Simulation summary

crystal  symmetry  system  measured  method  remark  result
NiVGe  Pnma  -  -  DFT-PBEsol  -  energy of formation -0.4 eV/atom
Mo2GaFeMg2O8  Pmma  -  -  r2SCAN+U  -  shear modulus 76 GPa; Young's modulus 200 GPa
RhIn3  P42/mnm  -  -  DFT-r2SCAN  -  density 8.37 g/cm³; energy above competing phases -47 meV/atom; cohesive energy 3.55 eV/atom; states at Fermi level 0.19 per eV per atom
Ga5Sc3O12  Ia-3d  -  -  DFT-r2SCAN  -  density 5.26 g/cm³; energy above competing phases 51 meV/atom; cohesive energy 5.72 eV/atom
CuAuTa2Se5  Pm  -  -  r2SCAN+rVV10  -  volume 22 Å³/atom
TiWO5  P4/nmm  -  -  r2SCAN+rVV10  -  density 5.51 g/cm³; energy above competing phases 97 meV/atom; cohesive energy 6.62 eV/atom
ZnLu2O4  Cmc21  -  -  DFT-r2SCAN  -  energy of formation -3.1 eV/atom
AgCs (2 1 1)  Pm-3m  -  -  DFT-r2SCAN  perhaps lowered by a distortion  surface energy 0.1 J/m2
ScSrO2  P4/mmm  -  -  DFT-r2SCAN  -  density 4.47 g/cm³; energy above competing phases 115 meV/atom; cohesive energy 5.95 eV/atom; states at Fermi level 0.14 per eV per atom
PON  I212121  (001) surface  -  r2SCAN+rVV10  -  surface energy 1.6 J/m2
NbSe  Pmc21  -  -  PET-MAD, harmonic, on a structure that the potential relaxed and DFT didn't  -  lowest optical phonon at Γ (negative if imaginary) by a learned potential 83 cm⁻¹; highest phonon at Γ without the LO shift by a learned potential 280 cm⁻¹; lowest phonon among the waves that double the cell (negative if imaginary) by a learned potential 6 cm⁻¹; most imaginary phonon (negative, or 0 if there is none) by a learned potential 0 cm⁻¹; top of the phonon spectrum by a learned potential 280 cm⁻¹; mean phonon frequency by a learned potential 171 cm⁻¹
PtY  Pm-3m  -  -  DFT-r2SCAN  -  density 11.17 g/cm³; energy above competing phases 77 meV/atom; cohesive energy 6.18 eV/atom; states at Fermi level 0.50 per eV per atom
Au3CuTe4 (1 1 -4)  C2/m  -  -  r2SCAN+rVV10  -  work function 4.8 eV
Au3Ni2Y  F-43m  -  -  DFT-r2SCAN  -  energy of formation -0.5 eV/atom
MoTe  P-1  -  -  r2SCAN+rVV10  -  energy of formation -0.1 eV/atom
AuBiO2  P21/m  -  -  DFT-r2SCAN  -  bulk modulus 62 GPa
NaSr4Ru3O12  P21/c  -  -  DFT-r2SCAN  the magnetic order is undecided  largest atomic moment 1.36 μB; magnetisation 0.14 T; lead of parallel spins over the best other order -35 meV per magnetic atom
Mo2YN3  P4/mmm  -  -  DFT-r2SCAN  -  energy of formation -1.0 eV/atom
Cu6Si8CO22F4  P-1  -  -  r2SCAN+U+rVV10  -  shear modulus 24 GPa; Young's modulus 61 GPa
AlFeSb  Ima2  -  -  r2SCAN+rVV10  -  density 6.91 g/cm³; energy above competing phases 150 meV/atom; cohesive energy 3.86 eV/atom; states at Fermi level 0.10 per eV per atom
ordered AgHg0.5Zn0.5F2 (2 1 3)  I-42m  -  -  DFT-r2SCAN  perhaps lowered by a distortion  surface energy 0.1 J/m2
NbTeF2  Immm  -  -  r2SCAN+rVV10  -  net moment 0.0 μB/atom
MgDy2S4  Cmc21  -  -  r2SCAN, harmonic  -  lowest optical phonon at Γ (negative if imaginary) by r2SCAN 41 cm⁻¹; highest phonon at Γ without the LO shift by r2SCAN 335 cm⁻¹; lowest phonon among the waves that double the cell (negative if imaginary) by r2SCAN 27 cm⁻¹; most imaginary phonon (negative, or 0 if there is none) by r2SCAN 0 cm⁻¹; top of the phonon spectrum by r2SCAN 359 cm⁻¹; mean phonon frequency by r2SCAN 195 cm⁻¹
TiBaAs2  R-3m  -  -  DFT-r2SCAN  -  net moment 0.0 μB/atom
ScInS2  R-3m  -  -  optB86b-vdW  -  volume 22 Å³/atom
Ga3Ni6CoLi2  P-3m1  double counting: fixed, bands: r2scan, kelvin: 600  -  r2SCAN+DMFT at 600 K with a fixed double counting, paramagnetic  -  paramagnet's gap by DMFT 0.0 eV; paramagnet's largest lasting local moment along one axis by DMFT 1.03 μB; largest instantaneous local moment along one axis by DMFT 1.63 μB
SnMg4B2  C2/m  -  -  DFT-r2SCAN  -  density 3.28 g/cm³; energy above competing phases 96 meV/atom; cohesive energy 3.31 eV/atom; states at Fermi level 0.30 per eV per atom
Cr3TiEuAs5  Pnma  -  -  DFT-r2SCAN  -  density 6.47 g/cm³; energy above competing phases 25 meV/atom; cohesive energy 3.88 eV/atom; states at Fermi level 0.28 per eV per atom
MgYO  Cmce  -  -  DFT-r2SCAN  -  volume 21 Å³/atom
Co2Cu3Sr2N3  Pmmm  -  -  DFT-r2SCAN  the magnetic order is undecided  net moment 0.0 μB/atom
Bi2O3  R3m  -  Bi2O3 (P21/c): formation enthalpy -577 kJ/mol (298 K)  DFT-r2SCAN  -  energy of formation -1.1 eV/atom
GaHoBr6  C2/m  -  -  r2SCAN+rVV10  -  volume 33 Å³/atom